{"formula": "ordered Nb0.5Ta0.5O2", "sg": "#8", "case": "nanosheet, number of layers: 2", "xc": "PBE+D3(BJ)", "average distance from each atom to its closest neighbor [Å]": 2.024, "geometric thickness (center to center of the outermost atoms) [Å]": 7.308, "mean interlayer distance [Å]": 4.927}
{"formula": "Ba2 Ca1 F6(11-20) surface", "sg": "#164", "case": "slab thickness = 4.2 Å", "xc": "DFT-PBEsol", "average distance from each atom to its closest neighbor [Å]": 2.359, "geometric slab thickness excluding atomic radii [Å]": 2.233, "minimum nearest-neighbour distance [Å]": 2.238}
{"formula": "HfGeO4", "sg": "I41/a", "case": "(001) surface, 7.9 Å film", "xc": "DFT-PBEsol", "average distance from each atom to its closest neighbor [Å]": 1.845, "geometric slab thickness excluding atomic radii [Å]": 7.038, "minimum nearest-neighbour distance [Å]": 1.793}
{"formula": "Cd1 Ni1 Sn1 Zn1(11-20) surface", "sg": "#156", "case": "slab thickness = 8.4 Å", "xc": "DFT-PBEsol", "average distance from each atom to its closest neighbor [Å]": 2.475, "geometric slab thickness excluding atomic radii [Å]": 6.585, "minimum nearest-neighbour distance [Å]": 2.404}
{"formula": "MgO", "case": "(001) film, about 10 Å thick, with Ge for the outermost Mg", "xc": "DFT-PBEsol", "average distance from each atom to its closest neighbor [Å]": 2.070, "geometric thickness (center to center of the outermost atoms) [Å]": 9.115, "first-neighbor distance from a substitutional site to the film's host atoms [Å]": 2.160}
{"formula": "Ga2 In1 N3(10-10) surface", "sg": "#164", "case": "slab thickness = 5.3 Å", "xc": "DFT-PBEsol", "average distance from each atom to its closest neighbor [Å]": 1.933, "geometric slab thickness excluding atomic radii [Å]": 4.057, "minimum nearest-neighbour distance [Å]": 1.891}
{"formula": "TaNO", "sg": "C2/m", "case": "(110) surface, 11.1 Å film", "xc": "DFT-PBEsol", "average distance from each atom to its closest neighbor [Å]": 1.908, "geometric slab thickness excluding atomic radii [Å]": 10.14, "minimum nearest-neighbour distance [Å]": 1.847}
{"formula": "Zr3Al", "sg": "Pm-3m", "case": "(111) surface, 5.1 Å film", "xc": "DFT-PBE", "average distance from each atom to its closest neighbor [Å]": 2.931, "geometric slab thickness excluding atomic radii [Å]": 2.431, "minimum nearest-neighbour distance [Å]": 2.931}